Computed values

With HSE06, we obtain for neutral interstitial Ga in Zr6NiGa2 (space group P-62m) (27 atoms per supercell, pure elements as reference) (remark: doubtful: it includes the strain energy of another functional's geometry) a formation energy of 0.73 eV.